| Crystal | System | Theory | Remark | Result |
|---|---|---|---|---|
| Si-centred dangling bond with O₂Si back-bonds near the interface of SiO2 grown on Si(110) | 1.4 Å into the amorphous SiO2 from interface 1, total charge 0, reaction: Si-H + HCl → Si-Cl + H2 | HISS | one path at one site in one model; the products have a lower arrangement; not checked against measurements | relative energy of the final state (zero = neutral passivated site alone + HCl gas) 0.17 eV |
| amorphous phase of In-Ga-Zn-O with 2:3:1 cation stoichiometry | In atom (bonded to 4 O; 3.83 Å from the defect) at interstitial H (charge -1; as a hydroxyl; nearest metals Ga at 2.3 Å, Zn at 2.5 Å, Zn at 2.8 Å, Ga at 2.9 Å and In at 2.9 Å) | DFT-r2SCAN | such values missed their lab check, which had only other elements; a learned potential made the glass; it may ionize in a larger cell; metals trap two of the electrons, and in HSE06 such forms are almost never as stable as charge +1; the sign means little, as η is near 1 | ¹¹⁵In quadrupole coupling C_Q (eQV_zz/h) -116 MHz; η (EFG) 0.93 |
| reaction Si3H8* → SiH3SiH2* + SiH3* on Si-terminated Mo3Si(110) precovered with 3.0 CO per nm² | supercell area of 1.35 nm² | rev-vdW-DF2 | this method missed its lab check on clean surfaces' barriers; it may split as it lands | forward activation barrier from the adsorbed reactant 0.47 eV |
| ferroelectric orthorhombic hafnium dioxide | pair made of a lanthanum atom occupying a hafnium lattice site and a magnesium atom occupying a hafnium lattice site, charge 0, spin 1/2, about C1 symmetry, nucleus: Mg with 7 O at 2.00 to 2.46 Å, part of the defect, 2.46 Å from the atom with the most spin | DD-PBE0 on HSE06 geometries | the electron may be partly the host's own; the isotropic part lacks core polarization | ²⁵Mg isotropic hyperfine coupling constant 0.74 MHz; anisotropic ²⁵Mg hyperfine coupling constant b (A∥ = a + 2b) -0.23 MHz |